First-principles data

4H-silicon carbide, point defect Vac(Si), 4H polytype, charge -2, spin 1, on the quasi-cubic site of Si, about Cs symmetry, nucleus: C with 4 Si at 1.88 to 1.89 Å, 3.13 Å from the atom with the most spin by r2SCAN on HSE06 geometries (remark: not fully relaxed; in a test radical the isotropic part was over 25% off the all-electron value) -> isotropic ¹³C hyperfine coupling a -7.71 MHz, axial ¹³C hyperfine coupling b (A∥ = a + 2b) -1.04 MHz